Q: What does r2SCAN+rVV10 give for the (110) surface plane of orthorhombic La$_4$PSe$_3$ in Cmmm (terminated by 2 La, with PSe beneath)?
A: The work function is 3.4 eV.

Task: estimate the r2SCAN result for the (101) surface of LaFe2Ge2 in I4/mmm (ending in half a plane of La over Fe).
Answer: work function 2.5 eV

Task: estimate the r2SCAN result for the (0001) surface of ScCo3B2 in P6/mmm (ending in half a plane of ScB2 over 3 Co).
Answer: work function 3.6 eV

Q: What does r2SCAN give for the (112) surface plane of orthorhombic MoMn$_2$B$_4$ (molybdenum manganese boride) in Immm (B-terminated, with MnB beneath)?
A: The work function is 4.8 eV.

Task: estimate the r2SCAN+rVV10 result for the (001) surface plane of monoclinic Ba$_5$Bi$_2$P (barium bismuth phosphide) in C2/c (Ba-terminated, with BaBi beneath).
Answer: work function 1.8 eV

Task: estimate the r2SCAN result for the (107) surface plane of tetragonal Zr$_3$Cu$_4$Si$_6$ (zirconium copper silicide) in I4/mmm (Cu-terminated, with ZrSi beneath).
Answer: work function 4.4 eV

Task: estimate the r2SCAN result for the (101) surface plane of tetragonal ThNi$_2$B$_2$C in I4/mmm (Ni-terminated, with B beneath).
Answer: work function 4.7 eV

Task: estimate the r2SCAN result for the (101) surface plane of tetragonal intermetallic FePd$_3$ in I4/mmm (Pd-terminated, with Pd and Fe beneath).
Answer: work function 4.6 eV